| Compound | Space group | Case | Functional | V/N [Å3/atom] |
|---|---|---|---|---|
| Ca3SSi | P3m1 | pressurized to 2 GPa | GGA-PBE | 27 |
| BaTl2 | P6_3/mmc | - | PBE+D3(BJ) | 34 |